{"formula": "spinel FeCr2S4", "sg": "Fd-3m", "case": "neutral S interstitial, 28-atom cell", "xc": "PBEsol", "density of states within about 0.4 eV of the Fermi level [states/eV per atom]": 0.629, "spin polarisation near the Fermi level [%]": 46.30, "net spin moment of the cell [μB]": 8.008, "largest spin moment on one atom [μB]": 2.641}
{"formula": "Zn4HgAs3", "sg": "P4/mmm, tetragonal", "xc": "WC", "density of states within about 0.4 eV of the Fermi level [states/eV per atom]": 0.272}
{"formula": "Ir3Ge7-type molybdenum antimonide", "case": "Sn_Sb (7-fold site), 7.14% Sn substitution", "xc": "WC", "density of states within about 0.4 eV of the Fermi level [states/eV per atom]": 0.896}
{"formula": "VTaC", "sg": "P3m1, trigonal", "case": "Cl_C, 1-in-9 replacement", "xc": "PW91+U", "density of states within about 0.4 eV of the Fermi level [states/eV per atom]": 0.549}
{"formula": "In4CuMgS8", "sg": "F-43m, cubic", "xc": "PBEsol", "remark": "doubtful", "density of states within about 0.4 eV of the Fermi level [states/eV per atom]": 0.315}
{"formula": "MgGePb2N4", "sg": "I-4, tetragonal", "case": "v_Pb⁰ (site 1 of 2), supercell size: 32 atoms", "xc": "LDA", "density of states within about 0.4 eV of the Fermi level [states/eV per atom]": 0.210}
{"formula": "Ga4Ca", "sg": "C2/m, monoclinic", "xc": "PBE", "density of states within about 0.4 eV of the Fermi level [states/eV per atom]": 0.236}
{"formula": "Al2Ru2LaB", "sg": "P4/mmm, tetragonal", "xc": "rSCAN", "density of states within about 0.4 eV of the Fermi level [states/eV per atom]": 0.378}
{"formula": "MgTiCu2", "sg": "P4/mmm", "xc": "PBE", "density of states within about 0.4 eV of the Fermi level [states/eV per atom]": 0.702, "spin polarisation near the Fermi level [%]": 12.29, "shear modulus (Hill average) [GPa]": 38.33, "Young's modulus (Hill average) [GPa]": 100.5, "elastic constant C11 [GPa]": 109.1, "elastic constant C12 [GPa]": 79.84}
{"formula": "MoW3Si8", "sg": "P2/m, monoclinic", "xc": "LAK", "density of states within about 0.4 eV of the Fermi level [states/eV per atom]": 0.092}
{"formula": "WRuNb2O8", "sg": "P-1, triclinic", "xc": "rSCAN", "density of states within about 0.4 eV of the Fermi level [states/eV per atom]": 0.631}
{"formula": "NbTa2N3", "sg": "P-6, hexagonal", "xc": "PBE", "density of states within about 0.4 eV of the Fermi level [states/eV per atom]": 0.119}
{"formula": "Co3Rh", "sg": "P-6m2, hexagonal", "xc": "revPBE", "density of states within about 0.4 eV of the Fermi level [states/eV per atom]": 1.084, "spin polarisation near the Fermi level [%]": -38.34, "largest spin moment on one atom [μB]": 1.860}
{"formula": "Pt2S2SeTe", "sg": "P3m1, trigonal", "case": "Ga_Pt (next to 3 S and 3 Te), 25% Ga substitution", "xc": "rev-vdW-DF2", "remark": "doubtful: the average over energy may be far from the value at the Fermi level itself, and can even change the other way", "density of states within about 0.4 eV of the Fermi level [states/eV per atom]": 0.262}
{"formula": "Ti2HfN3", "sg": "I4/mmm, tetragonal", "case": "Nb_Hf, 1-in-5 replacement", "xc": "revPBE", "density of states within about 0.4 eV of the Fermi level [states/eV per atom]": 0.396}
{"formula": "Zr2S3Se", "sg": "P3m1, trigonal", "case": "v_S⁰ (site 1 of 3), supercell size: 24 atoms", "xc": "r²SCAN", "density of states within about 0.4 eV of the Fermi level [states/eV per atom]": 0.256}
{"formula": "Ti3WC4", "sg": "R-3m, rhombohedral", "case": "W_Ti⁰ (site 2 of 2), supercell size: 32 atoms", "xc": "r²SCAN", "density of states within about 0.4 eV of the Fermi level [states/eV per atom]": 0.299}
{"formula": "covellite CuS", "sg": "P63/mmc", "xc": "r²SCAN", "density of states within about 0.4 eV of the Fermi level [states/eV per atom]": 0.319}
{"formula": "Cu2AgAl", "sg": "P2/m, monoclinic", "case": "Au_Ag, 25% Au substitution", "xc": "PBEsol", "density of states within about 0.4 eV of the Fermi level [states/eV per atom]": 0.271}
{"formula": "NbMoTaVO8", "sg": "Cmm2, orthorhombic", "xc": "PBE", "remark": "doubtful", "density of states within about 0.4 eV of the Fermi level [states/eV per atom]": 0.695, "spin polarisation near the Fermi level [%]": 14.53, "energy of mixing from VTa2NbO8 and VMo2NbO8 in the Cmm2 structure [meV/atom]": 52.70}
{"formula": "PdPtSi2", "sg": "P2_1/m, monoclinic", "case": "Ge_Si (site 1 of 2), with 25% germanium and -3% equibiaxial strain parallel to (010) in the ordered crystal's frame", "xc": "r²SCAN", "density of states within about 0.4 eV of the Fermi level [states/eV per atom]": 0.224}
{"formula": "Hf2Ta3C5", "sg": "C2/m", "case": "neutral C vacancy (next to 3 Hf and 3 Ta), 30-atom cell", "xc": "optB86b-vdW", "density of states within about 0.4 eV of the Fermi level [states/eV per atom]": 0.273}
{"formula": "NbTiB4", "sg": "P-3m1, trigonal", "case": "v_Nb⁰, supercell size: 54 atoms", "xc": "PBEsol", "density of states within about 0.4 eV of the Fermi level [states/eV per atom]": 0.198}
{"formula": "NbTa3", "sg": "Fm-3m, cubic", "xc": "PBEsol", "density of states within about 0.4 eV of the Fermi level [states/eV per atom]": 1.289}